- amorphous In-Ga oxide (In:Ga = 2:1), O atom (bonded to 2 In and 1 Ga; 3.71 Å from the defect) at an O vacancy holding one H (charge +1; as H on metal; the missing O was bonded to 3 In and 1 Ga; nearest metals In at 2.1 Å, Ga at 2.1 Å, In at 2.4 Å, In at 2.6 Å and In at 3.3 Å): LAK on r2SCAN geometries (remark: such values missed their lab check; a learned potential made the glass) C_Q(¹⁷O) 4.73 MHz
- amorphous In-Ga-Zn oxide (In:Ga:Zn = 1:3:2), O atom (bonded to 4 Zn; 2.89 Å from the defect) at interstitial H (charge -1; as a hydroxyl; nearest metals Ga at 2.4 Å, Ga at 2.5 Å, Zn at 2.6 Å, Zn at 2.7 Å and In at 2.8 Å): HSE06 on r2SCAN geometries (remark: such values missed their lab check; a learned potential made the glass; metals trap two of the electrons, and in HSE06 such forms are almost never as stable as charge +1) C_Q(¹⁷O) -2.17 MHz
- Ta impurity at the bcc Mo Σ9 (114)[1-10] symmetric tilt GB, dopant on Mo site, 1.19 dopant atoms/nm²: PBEsol + Landauer transport (remark: the same calculation in r2SCAN missed its lab check on pure metals' clean boundaries; may not be converged) solute-induced increase in specific grain boundary resistance -0.018 fΩ m², resistance-area product 0.821 fΩ m², mean reflection coefficient for electrons 51.1 %, G/A (Landauer) 0.6217 ×10¹⁵ S/m²
- the gas-phase dissociative ionization e⁻ + NiO2 → NiO⁺ + O + 2 e⁻: ωB97M-V//ωB97X-D3(BJ) (remark: not checked against measurements; a ground state's spin is unsure) thermochemical threshold at 0 K 12.08 eV
- silicon (#227), uniaxial strain ⊥ (111), zero transverse strain: RPBE Cauchy stress at 1.2% tensile strain 2.16 GPa, Cauchy stress at 3% tensile strain 5.19 GPa, Cauchy stress at 6% tensile strain 9.64 GPa, Cauchy stress at 9% tensile strain 13.2 GPa, Cauchy stress at 12% tensile strain 15.9 GPa, Cauchy stress at 15% tensile strain 17.6 GPa
- a-InGaZnO4 (cooling rate 3 K/ps), In atom (with a share of the trapped electrons; neighbours O at 2.09, 2.13, 2.16, 2.23 and 2.38 Å; nearest metal In at 2.88 Å; 2.01 Å from the defect) at an O vacancy (charge 0; the missing O was bonded to 3 In; nearest metals In at 1.9 Å, In at 2.0 Å, In at 2.1 Å, Zn at 2.9 Å and Ga at 3.4 Å): r2SCAN ΔSCF (remark: not checked against measurements; a learned potential made the glass) In 3d core-level shift (CLS) from the mean In binding energy in the pristine film -0.41 eV
- three-Ga-backed N dangling-bond trap near the Al2O3-on-GaN(0001) interface, 1.1 Å into the GaN from interface 2, the N face, (000-1), of GaN against Al2O3, total charge +1, reaction: among the atoms of N-H + H on an anion, a step that breaks N-H and O-H and forms N-H, Al-O and O-H: r2SCAN + harmonic transition-state theory (remark: one path at one site in one model; a more direct path may be much lower; only H's modes are counted; no tunnelling; not checked against measurements) H/D KIE for the reverse step at 125 °C 4.5, H/D KIE for the reverse step at 400 °C 2.6
- gas-phase ion-pair formation e⁻ + GeCl2(NCMe) → GeCl2⁻ + MeCN⁺ + e⁻, NCMe: acetonitrile: B2GP-PLYP-D3(BJ)//ωB97X-D3(BJ) (remark: not checked against measurements) thermochemical threshold at 0 K 11.15 eV
- amorphous SiO2 with 4.1×10¹⁴ OH/cm², reaction [CHO2]* + Ru(EtCp)2 → EtCp* + [CHO2]Ru(EtCp) (Ru(EtCp)2 = bis(ethylcyclopentadienyl)ruthenium) at a full inhibitor layer of HCOOH (bound by HCOOH + OH* → CHO2* + H2O; 4.1 per nm²), less one molecule per cell,, in-plane cell area 1.45 nm²: r2SCAN+rVV10 (remark: not checked against measurements; from a constrained structure, not a true saddle; one patch of a glass that a learned potential made; the constraint may raise the top; the slab has a lower form) transition-state level, with the zero of energy at the separated reactants 2.73 eV, barrier height measured from the adsorbed state 3.61 eV
- the gas-phase dissociation Ti(NEt2)⁺ (rearranged) → Ti + NEt2⁺ (rearranged): ωB97M-V//ωB97X-D3(BJ) (remark: not checked against measurements; a ground state's spin is unsure) dissociation energy (T = 0 K) 2.29 eV
- heavily Ta-doped In2O3 (Ia-3) with 3.12% substitution on the In sublattice (9.5×10²⁰ cm⁻³), uncharged dopants in a regular array, each next to 6 oxygen atoms, r2SCAN lattice as before doping, point symmetry 2 at the dopant, SOC ignored: TASK on r2SCAN geometries (remark: not checked against measurements; another form is close in energy, and other methods may prefer it) number of free electrons per dopant atom 2
- atomic P adsorbed on Mo/N-terminated β-Mo2N(001): RPBE//rev-vdW-DF2 (remark: the same calculation in rev-vdW-DF2 missed its lab check) formation energy referenced to gas-phase PH3 and H2 -2.02 eV